Calculated properties

Task: estimate the PET-MAD, by classical dynamics at 300 K result for Ga16Os6Lu6Si (Fm-3m, #225) (temperature: 1200).
Answer: coefficient of linear thermal expansion (CLTE) at 300 K from MD simulations using a universal machine-learning potential 12.1 10⁻⁶/K